Q: What does DFT-LDA give for MnFe2Co3 [Cmmm] (remark: doubtful: it includes the strain energy of another functional's geometry)?
A: The energy of formation is 0.11 eV per atom.

Q: What does HSE give for a neutral Li-on-Ag antisite (site 1 of 2) in LiAg3I4 [I-42m] (32-atom cell)?
A: The theoretical widest gap near the Fermi level is 3.185 eV and the theoretical gap between filled and empty levels is 3.185 eV.